DFT results

## charge-compensated Gd-doped tetragonal HfO2 (P42/nmc) with Gd on 6.25% of cation sites and vacancies on 1.56% of O sites, clamped to the polar phase's (111) plane at +2% biaxial strain, in its own lowest orientation, one quasi-random Hf30Gd2O63 cell
r2SCAN+rVV10 results
remark: the tetragonal cell is distorted, and is tetragonal only on average
ECN of Gd: 7.6
mean bond length around Gd: 2.353 Å
ECN of Hf: 6.5
mean bond length around Hf: 2.133 Å
ECN of O: 3.4
mean bond length around O: 2.144 Å

## monoclinic ZrO2, space group P21/c, doped with gadolinium (6.25% of cation sites) and containing 1.56% compensating oxygen vacancies, stress-free, one quasi-random Zr30Gd2O63 cell
r2SCAN+rVV10 results
ECN of Gd: 6.8
mean bond length around Gd: 2.298 Å
ECN of Zr: 6.6
mean bond length around Zr: 2.139 Å
ECN of O: 3.4
mean bond length around O: 2.146 Å

## charge-compensated Gd-doped tetragonal ZrO2 (P42/nmc) with Gd on 18.8% of cation sites and vacancies on 4.69% of O sites, stress-free, one quasi-random Zr26Gd6O61 cell
r2SCAN+rVV10 results
remark: nearer to cubic than to tetragonal
ECN of Gd: 7.8
mean bond length around Gd: 2.351 Å
ECN of Zr: 6.7
mean bond length around Zr: 2.157 Å
ECN of O: 3.5
mean bond length around O: 2.183 Å

## polar orthorhombic Hf0.5Zr0.5O2 (space group 29) with cation-site Gd at 18.8% and compensating O vacancies on 4.69% of the O sublattice, stress-free, one quasi-random Hf13Zr13Gd6O61 cell
r2SCAN+rVV10 results
remark: the polar phase is strongly distorted; a more distorted form of the stress-free polar phase is lower
ECN of Gd: 6.7
mean bond length around Gd: 2.315 Å
ECN of Hf: 6.5
mean bond length around Hf: 2.124 Å
ECN of Zr: 6.3
mean bond length around Zr: 2.136 Å